{"compound": "Mg4ZrTiO8", "space_group": "C2/m", "system": "+4.5% uniaxial strain along [001]", "method": "rigid-ion Morse (force field)", "energy relative to the unstrained cell [meV/atom]": 16.01, "uniaxial stress, positive in tension [GPa]": 9.622}
{"compound": "NbTi3O8", "space_group": "C2/m", "system": "-1.2% biaxial strain in the (001) plane", "method": "PET-OMat-S (machine-learned potential)", "energy relative to the unstrained cell [meV/atom]": 3.011, "mean in-plane stress, positive in tension [GPa]": -3.587}